1. BaPd2Zn5 (Immm): GGA-PBEsol formation energy from the elements -0.33 eV/atom
2. O2Zr (C2/m): rigid-ion Morse (force field) ΔE relative to P3121 -650.2 meV/atom
3. Co2NiSi5Ti (P3m1): GGA-PBEsol R at 589 nm 48.47 %, index of refraction n for 589 nm light 4.226, extinction coefficient at 589 nm 2.343, index of refraction n for 193 nm light 1.665, extinction coefficient at 193 nm 2.748
4. AlAsNSb (P3m1): HSE (remark: doubtful: it includes the strain energy of another functional's geometry) formation energy from the elements 0.45 eV/atom